Calculated properties

an unsupported (100) nanosheet comprising 6 cationic layers of orthorhombic Pca21-HfO2 (polar axis c, 1×2 cell, bare, doped with 1 Ta for Hf and 1 N for O per 51 Å² cell, dopants in the outermost cation layer) was studied in PBEsol on r2SCAN+rVV10 geometries (remark: not checked against measurements), where its dissolution energy of monoclinic TaON in the host, releasing monoclinic HfO2 equals -0.124 eV per Ta and its dopant-induced shift in the vacuum-level step ΔE_vac (dopant side minus far side) equals -0.25 eV.